Simulation summary

r2SCAN predicts that the (001) surface of AgCuF3 (space group Pnma) (5.5 Å film) (remark: doubtful) has a net magnetic moment of 0.20 μB/atom.

PBEsol gives MgYCo2Cu2 (space group Imm2) a net magnetic moment of 0.26 μB/atom.

PBEsol gives a tetragonal Co3Pt4Ni(100) slab (space group I4/mmm) (7.5 Å film) a net magnetic moment of 1.01 μB/atom.

PBEsol predicts that orthorhombic MnFe7 (space group Cmmm) has a net magnetic moment of 1.94 μB/atom.